Simulation summary

Calculations on AuInNi4 (space group C2/m, no. 12) (at the lattice parameters of Pd4AuIn) with vdW-DF-C09 yield a net spin moment of 0.19 μB per atom. Calculations on In2S5Sr2 (space group Ima2, no. 46) with GW (G₀W₀@r2SCAN) yield a calculated direct band gap of 1.609 eV.